Relaxed structures from a DFT study of Si on As's site at the Al core of the 30° Shockley partial in AlAs (F-43m)

They can include metastable forms and reference structures, such as a clean host or a free molecule. Learned potentials proposed many of the starting structures, and made any amorphous part.

The defect in the dipole's cell (Al288As287Si, charge -1), relaxed in r2SCAN:
576
Lattice="21.4726 -19.6914 0.9582 20.3661 19.6914 -0.876 0 0 16.0645" pbc="T T T"
As 12.513 9.421 -0.377
Al 14.851 10.235 -0.254
Al 28.77 10.234 -0.312
As 17.218 6.142 -0.205
As 24.188 6.13 -0.174
Al 26.502 6.942 -0.229
Al 19.543 6.954 -0.172
As 19.514 9.41 -0.186
As 26.465 9.401 -0.233
Al 21.834 10.225 -0.181
As 14.875 12.692 -0.229
Al 17.204 13.519 -0.154
Al 24.146 13.499 -0.176
Al 17.288 3.688 -0.138
Al 24.261 3.672 -0.117
As 21.833 12.683 -0.146
As 17.268 15.976 -0.066
As 24.17 15.958 -0.1
Al 15.238 0.418 0.038
Al 22.069 0.399 0.029
Al 19.597 16.809 -0.042
As 12.993 -0.459 0.126
Al 26.912 -2.861 0.224
Al 13.014 -2.924 0.281
As 29.335 -6.96 0.382
As 31.691 -3.617 0.362
Al 10.743 -6.309 0.466
Al 31.663 -6.082 0.47
As 10.778 -3.896 0.471
As 8.4 -7.014 0.594
Al 6.1 -2.899 0.712
Al 34.047 -2.763 0.823
As 6.151 -0.426 0.851
Al 3.909 0.445 0.958
As 41.277 -0.42 1.063
Al 38.963 0.4 1.128
Si 34.18 -0.375 1.208
As 4.236 2.888 1.207
Al 6.594 3.689 1.272
As 6.653 6.149 1.373
Al 34.55 3.731 1.477
As 34.585 6.192 1.514
Al 8.999 6.94 1.554
Al 11.347 10.274 1.608
As 11.441 2.821 1.664
As 32.233 3.027 1.652
As 13.707 6.141 1.708
Al 29.959 7.004 1.661
As 29.938 9.453 1.678
As 9.598 -0.613 1.757
Al 13.764 3.683 1.784
Al 27.732 3.676 1.831
As 20.708 6.133 1.843
As 27.665 6.14 1.772
Al 23.027 6.947 1.833
Al 16.04 6.957 1.79
As 16.023 9.414 1.766
As 22.993 9.405 1.823
Al 18.35 10.233 1.82
Al 25.308 10.217 1.783
As 25.298 12.674 1.815
As 30.063 -0.426 1.936
As 18.459 2.862 1.892
As 25.423 2.857 1.895
Al 20.779 3.676 1.904
As 18.363 12.692 1.855
Al 20.684 13.512 1.873
Al 23.055 16.805 1.936
As 23.255 -0.421 2.038
Al 25.566 0.399 2.007
As 20.737 15.972 1.958
As 16.304 -0.414 2.101
Al 11.786 0.407 2.054
Al 18.609 0.409 2.054
As 18.757 -16.82 2.208
Al 21.065 -15.991 2.17
As 21.142 -13.527 2.247
As 21.079 -3.691 2.18
Al 16.438 -2.872 2.21
Al 23.398 -2.876 2.183
Al 16.522 -12.693 2.309
Al 23.462 -12.708 2.255
As 16.53 -10.234 2.333
As 23.49 -10.247 2.283
Al 18.843 -9.422 2.286
Al 25.816 -9.43 2.325
As 18.821 -6.963 2.268
As 25.809 -6.971 2.296
Al 21.138 -6.148 2.25
As 14.139 -3.706 2.308
As 28.099 -3.689 2.271
Al 30.428 -2.824 2.289
Al 32.238 0.64 2.259
Al 14.18 -6.166 2.351
Al 28.139 -6.144 2.365
Al 9.563 -3.015 2.397
As 30.496 -10.276 2.467
Al 11.894 -9.454 2.466
As 11.879 -7.003 2.497
As 32.841 -6.945 2.51
Al 7.239 -6.206 2.614
Al 35.189 -6.154 2.733
As 7.253 -3.754 2.669
Al 7.501 0.417 2.737
As 35.241 -3.71 2.806
Al 37.58 -2.874 2.91
As 2.843 -0.422 2.974
Al 0.547 0.418 3.032
As 37.821 -0.425 3.125
Al 35.481 0.346 3.145
As 7.819 2.827 3.265
As 35.67 2.848 3.449
Al 33.433 6.992 3.54
Al 10.188 3.596 3.605
As 10.182 6.078 3.591
As 12.514 9.418 3.64
Al 31.149 3.823 3.682
As 31.101 6.262 3.67
Al 12.512 6.945 3.694
Al 28.78 10.244 3.7
As 14.944 2.858 3.832
As 28.89 2.859 3.831
As 17.213 6.133 3.812
As 24.193 6.134 3.839
Al 19.54 6.95 3.845
Al 26.506 6.954 3.783
As 19.516 9.409 3.829
As 26.472 9.414 3.781
Al 14.851 10.234 3.766
Al 21.837 10.227 3.835
As 14.872 12.692 3.794
Al 24.162 13.509 3.839
As 21.949 2.857 3.921
Al 17.278 3.676 3.882
Al 24.261 3.675 3.895
As 21.846 12.689 3.869
Al 17.2 13.516 3.867
As 24.217 15.975 3.913
Al 22.095 0.402 4.035
Al 28.993 0.379 3.972
As 17.257 15.973 3.958
Al 19.584 16.806 3.979
As 19.794 -0.419 4.054
As 26.683 -0.421 4.054
Al 15.084 0.411 4.076
As 22.222 -16.811 4.171
Al 17.59 -15.999 4.23
Al 24.549 -15.982 4.18
As 17.607 -3.695 4.214
As 24.574 -3.696 4.213
Al 19.914 -2.874 4.18
Al 26.9 -2.867 4.244
As 12.746 -0.427 4.191
As 17.669 -13.529 4.301
As 24.627 -13.522 4.266
Al 19.98 -12.707 4.263
Al 26.959 -12.705 4.33
As 20 -10.243 4.292
As 26.996 -10.24 4.346
Al 22.32 -9.427 4.287
As 15.353 -6.974 4.343
As 22.305 -6.967 4.267
Al 17.661 -6.153 4.279
Al 24.63 -6.153 4.29
Al 12.956 -2.882 4.301
As 13.069 -10.253 4.443
Al 15.374 -9.43 4.353
As 29.347 -6.944 4.396
As 31.709 -3.581 4.373
Al 29.332 -9.418 4.45
Al 10.688 -6.149 4.489
Al 31.679 -6.065 4.481
As 10.644 -3.656 4.502
As 8.393 -6.992 4.609
Al 6.172 -2.898 4.722
Al 34.095 -2.829 4.809
As 6.439 -0.431 4.817
Al 4.095 0.414 4.943
Al 32.276 0.672 4.859
As 41.221 -0.423 5.099
As 34.423 -0.428 5.249
Al 38.919 0.408 5.16
As 4.268 2.872 5.213
Al 6.613 3.68 5.271
As 6.664 6.144 5.377
Al 34.574 3.751 5.468
As 34.592 6.204 5.532
Al 9.004 6.941 5.562
Al 11.348 10.276 5.622
As 11.396 2.791 5.705
As 32.284 2.999 5.66
As 13.695 6.122 5.729
Al 29.95 7.018 5.691
As 29.934 9.464 5.7
Al 13.741 3.658 5.81
Al 27.719 3.683 5.82
As 27.658 6.146 5.786
Al 16.033 6.945 5.807
Al 23.029 6.945 5.848
As 16.022 9.404 5.782
As 22.992 9.402 5.839
Al 18.35 10.227 5.835
Al 25.307 10.212 5.8
As 25.293 12.668 5.836
As 18.464 2.861 5.905
As 25.412 2.859 5.91
Al 20.783 3.676 5.919
As 20.71 6.133 5.858
As 18.368 12.685 5.868
Al 20.689 13.51 5.885
Al 23.063 16.809 5.937
As 30.278 -0.358 5.969
Al 18.624 0.408 6.037
Al 25.526 0.4 6.039
As 20.747 15.97 5.963
As 16.325 -0.421 6.054
As 23.227 -0.425 6.069
As 18.747 -16.817 6.224
Al 21.06 -15.987 6.187
As 21.075 -3.693 6.203
Al 16.438 -2.877 6.209
Al 23.393 -2.878 6.202
As 21.139 -13.524 6.264
Al 16.53 -12.69 6.323
Al 23.459 -12.699 6.272
As 23.492 -10.238 6.298
Al 18.844 -9.421 6.305
Al 25.82 -9.421 6.343
As 18.82 -6.963 6.291
As 25.82 -6.959 6.312
Al 21.136 -6.15 6.27
As 14.14 -3.713 6.286
As 28.124 -3.665 6.282
Al 30.457 -2.788 6.311
Al 11.656 0.392 6.273
As 16.532 -10.231 6.355
Al 11.894 -9.457 6.449
As 11.881 -7.008 6.444
Al 14.184 -6.172 6.351
Al 28.153 -6.128 6.379
As 30.498 -10.274 6.48
As 32.838 -6.939 6.526
Al 7.234 -6.218 6.642
Al 9.535 -3.011 6.634
As 7.23 -3.77 6.723
Al 35.182 -6.148 6.75
As 35.226 -3.689 6.847
Al 37.576 -2.873 6.934
As 2.878 -0.415 6.92
Al 0.577 0.419 7.001
Al 7.368 0.443 6.96
As 37.766 -0.416 7.171
As 9.54 -0.604 7.257
Al 35.454 0.431 7.288
As 7.781 2.862 7.303
As 35.664 2.892 7.471
Al 10.165 3.614 7.635
As 10.174 6.092 7.609
Al 33.426 7.002 7.555
Al 31.129 3.757 7.667
As 31.11 6.212 7.672
Al 12.509 6.949 7.709
As 12.514 9.423 7.654
Al 28.768 10.236 7.722
As 14.967 2.86 7.844
As 28.857 2.883 7.834
As 17.219 6.14 7.828
Al 26.501 6.943 7.803
As 19.515 9.409 7.846
As 26.465 9.402 7.8
Al 14.852 10.234 7.777
As 14.878 12.695 7.801
Al 29.031 0.43 7.917
As 21.946 2.855 7.941
Al 17.288 3.687 7.894
Al 24.26 3.673 7.916
As 24.186 6.131 7.859
Al 19.544 6.953 7.86
Al 21.836 10.224 7.851
As 21.835 12.682 7.887
Al 17.21 13.514 7.878
Al 24.148 13.498 7.856
As 24.171 15.958 7.933
As 26.725 -0.411 8.037
As 17.276 15.972 7.966
Al 19.606 16.807 7.99
As 19.757 -0.416 8.08
Al 15.238 0.418 8.07
Al 22.067 0.399 8.063
As 22.231 -16.81 8.178
Al 24.559 -15.983 8.184
As 17.588 -3.69 8.232
As 24.584 -3.69 8.226
Al 19.9 -2.872 8.197
As 12.994 -0.459 8.158
Al 17.605 -15.993 8.252
As 17.67 -13.526 8.319
As 24.63 -13.523 8.273
Al 19.982 -12.706 8.281
Al 26.964 -12.715 8.339
As 20.004 -10.243 8.308
Al 22.323 -9.425 8.304
As 22.311 -6.965 8.283
Al 17.649 -6.149 8.296
Al 24.636 -6.148 8.305
Al 13.014 -2.923 8.313
Al 26.912 -2.861 8.254
As 26.997 -10.248 8.36
Al 15.362 -9.426 8.37
As 15.336 -6.966 8.362
As 29.343 -6.949 8.413
As 31.693 -3.594 8.398
As 13.047 -10.231 8.459
Al 29.331 -9.423 8.465
Al 10.742 -6.309 8.498
Al 31.674 -6.075 8.503
As 10.777 -3.896 8.503
As 8.4 -7.012 8.627
Al 6.101 -2.899 8.744
Al 34.051 -2.814 8.851
As 6.153 -0.426 8.883
Al 3.913 0.445 8.99
As 41.284 -0.422 9.095
As 34.21 -0.372 9.249
Al 38.979 0.408 9.156
As 4.238 2.889 9.239
Al 6.596 3.69 9.304
As 6.655 6.15 9.405
Al 34.549 3.745 9.508
As 34.584 6.198 9.545
Al 9 6.941 9.585
Al 11.348 10.273 9.64
As 11.441 2.821 9.697
As 32.239 3.02 9.671
As 13.707 6.141 9.74
Al 29.957 7.004 9.694
As 29.937 9.453 9.711
As 9.599 -0.613 9.79
Al 13.764 3.683 9.816
As 27.663 6.141 9.805
Al 16.041 6.956 9.821
As 16.024 9.414 9.797
Al 25.308 10.217 9.816
As 25.299 12.675 9.848
As 18.458 2.861 9.925
As 25.422 2.858 9.929
Al 20.778 3.677 9.937
Al 27.73 3.677 9.864
As 20.708 6.133 9.876
Al 23.027 6.947 9.866
As 22.993 9.405 9.856
Al 18.351 10.232 9.852
As 18.365 12.691 9.888
Al 20.686 13.511 9.905
As 30.081 -0.43 9.957
Al 25.565 0.4 10.041
As 20.74 15.971 9.992
Al 23.057 16.804 9.968
As 16.303 -0.414 10.134
As 23.255 -0.421 10.072
Al 11.787 0.407 10.086
Al 18.608 0.409 10.087
As 18.761 -16.818 10.239
Al 21.073 -15.988 10.201
As 21.079 -3.691 10.212
Al 16.437 -2.872 10.242
Al 23.398 -2.876 10.215
As 21.143 -13.526 10.279
Al 16.525 -12.694 10.34
Al 23.464 -12.707 10.287
As 23.491 -10.246 10.315
Al 18.843 -9.423 10.318
As 18.821 -6.964 10.3
As 25.812 -6.969 10.328
Al 21.138 -6.149 10.282
As 14.138 -3.706 10.341
As 28.099 -3.688 10.303
Al 30.428 -2.831 10.341
Al 32.217 0.666 10.343
As 16.53 -10.235 10.365
Al 25.818 -9.429 10.357
Al 14.179 -6.166 10.383
Al 28.142 -6.144 10.398
Al 9.564 -3.015 10.43
As 30.497 -10.274 10.5
Al 11.893 -9.452 10.498
As 11.878 -7.002 10.529
As 32.841 -6.943 10.544
Al 7.239 -6.205 10.647
As 7.254 -3.753 10.702
Al 35.187 -6.153 10.758
As 35.24 -3.696 10.841
Al 7.502 0.417 10.77
Al 37.593 -2.883 10.941
As 2.846 -0.422 11.006
As 37.826 -0.429 11.142
Al 0.551 0.419 11.064
Al 35.518 0.367 11.234
As 7.819 2.827 11.298
As 35.667 2.854 11.475
Al 10.188 3.596 11.637
As 10.182 6.078 11.623
Al 33.432 6.994 11.574
Al 31.152 3.815 11.718
As 31.103 6.254 11.698
Al 12.512 6.945 11.725
As 12.514 9.417 11.671
Al 28.779 10.245 11.733
As 17.213 6.134 11.845
Al 26.505 6.955 11.817
As 26.471 9.414 11.814
Al 14.85 10.236 11.793
As 14.87 12.695 11.819
As 14.944 2.858 11.864
As 28.891 2.856 11.862
Al 17.277 3.677 11.915
Al 24.26 3.676 11.929
As 24.192 6.135 11.872
Al 19.54 6.95 11.878
As 19.515 9.409 11.862
Al 21.837 10.227 11.868
As 21.846 12.689 11.902
Al 17.2 13.517 11.898
Al 24.162 13.509 11.872
As 24.217 15.975 11.947
Al 29.004 0.376 12.008
As 21.949 2.858 11.953
As 17.255 15.974 11.995
Al 19.583 16.805 12.011
As 19.794 -0.419 12.087
As 26.692 -0.421 12.082
Al 15.083 0.411 12.109
Al 22.094 0.402 12.068
As 22.224 -16.81 12.203
Al 24.551 -15.982 12.213
As 17.607 -3.696 12.246
As 24.574 -3.696 12.245
Al 19.914 -2.874 12.212
As 12.746 -0.427 12.223
Al 17.6 -15.999 12.264
As 17.667 -13.53 12.333
As 24.627 -13.521 12.298
Al 19.98 -12.708 12.296
As 20 -10.244 12.324
Al 22.32 -9.427 12.319
As 22.305 -6.967 12.299
Al 17.661 -6.153 12.311
Al 24.631 -6.153 12.322
Al 12.956 -2.882 12.334
Al 26.9 -2.869 12.28
Al 26.959 -12.705 12.362
As 26.996 -10.241 12.378
Al 15.374 -9.43 12.385
As 15.353 -6.974 12.375
As 29.346 -6.945 12.43
As 31.71 -3.587 12.413
As 13.068 -10.252 12.474
Al 29.332 -9.419 12.484
Al 10.688 -6.149 12.522
Al 31.679 -6.072 12.52
As 10.644 -3.656 12.534
As 8.393 -6.992 12.642
Al 6.172 -2.898 12.756
As 6.438 -0.431 12.849
Al 34.096 -2.844 12.864
Al 32.303 0.656 12.933
Al 4.094 0.414 12.976
As 41.217 -0.422 13.123
Al 38.915 0.409 13.203
As 4.267 2.871 13.246
As 34.45 -0.443 13.276
Al 6.612 3.679 13.304
As 6.663 6.142 13.409
Al 34.578 3.751 13.516
As 34.591 6.205 13.562
Al 9.003 6.939 13.595
As 11.396 2.791 13.738
As 32.287 2.993 13.696
Al 29.952 7.014 13.722
As 29.935 9.46 13.73
Al 11.346 10.272 13.654
Al 13.74 3.658 13.842
As 13.695 6.122 13.761
As 27.66 6.145 13.817
Al 16.032 6.947 13.838
As 16.019 9.407 13.812
Al 25.307 10.213 13.833
As 18.464 2.862 13.938
As 25.414 2.858 13.941
Al 27.721 3.681 13.855
As 20.71 6.133 13.891
Al 23.029 6.945 13.881
As 22.992 9.403 13.872
Al 18.348 10.229 13.867
As 18.364 12.688 13.901
As 25.293 12.669 13.869
Al 20.686 13.511 13.917
As 30.286 -0.369 14.002
Al 20.783 3.676 13.951
As 20.743 15.972 13.997
Al 23.06 16.809 13.97
As 16.325 -0.421 14.086
As 23.23 -0.425 14.099
Al 18.623 0.408 14.07
Al 25.531 0.399 14.07
Al 21.06 -15.987 14.219
As 21.076 -3.693 14.235
Al 16.438 -2.877 14.241
Al 23.394 -2.878 14.235
As 18.747 -16.816 14.258
As 21.138 -13.524 14.296
Al 23.458 -12.699 14.304
As 23.491 -10.239 14.33
Al 18.844 -9.421 14.338
As 18.82 -6.962 14.323
As 25.819 -6.961 14.344
Al 21.137 -6.15 14.302
As 14.14 -3.714 14.318
As 28.122 -3.667 14.314
Al 11.656 0.392 14.305
Al 16.531 -12.689 14.358
As 16.532 -10.231 14.387
Al 25.819 -9.422 14.375
Al 14.184 -6.172 14.383
Al 28.151 -6.13 14.414
Al 30.459 -2.803 14.361
As 30.497 -10.278 14.513
Al 11.894 -9.457 14.482
As 11.882 -7.008 14.476
As 32.837 -6.947 14.561
Al 7.234 -6.218 14.674
Al 9.535 -3.011 14.667
Al 35.181 -6.152 14.781
As 7.23 -3.77 14.756
As 35.22 -3.708 14.89
Al 37.561 -2.866 14.97
As 2.871 -0.414 14.951
Al 0.568 0.418 15.034
Al 7.367 0.442 14.992
As 37.759 -0.41 15.195
As 9.54 -0.604 15.289
As 7.78 2.862 15.335
Al 35.428 0.421 15.381
As 35.676 2.899 15.5
As 10.173 6.091 15.642
Al 33.429 6.999 15.591
Al 10.165 3.614 15.668
Al 31.134 3.756 15.713
As 31.112 6.212 15.701
Al 12.508 6.949 15.742
As 14.966 2.86 15.877
As 28.86 2.881 15.866
Al 29.037 0.427 15.958
As 21.947 2.855 15.972
As 19.758 -0.416 16.111
As 26.727 -0.412 16.065
As 22.228 -16.812 16.211
Al 24.555 -15.986 16.217
Al 19.901 -2.872 16.229
Al 17.604 -15.984 16.287
As 24.628 -13.526 16.305
Al 19.984 -12.702 16.315
As 20.006 -10.24 16.341
Al 22.324 -9.424 16.337
As 22.311 -6.964 16.315
Al 17.65 -6.149 16.329
Al 24.636 -6.147 16.338
As 17.589 -3.689 16.264
As 24.584 -3.69 16.259
As 17.674 -13.518 16.353
Al 26.962 -12.718 16.371
As 26.993 -10.253 16.392
Al 15.363 -9.426 16.403
As 15.337 -6.966 16.395
As 13.048 -10.232 16.491
Al 29.326 -9.429 16.498
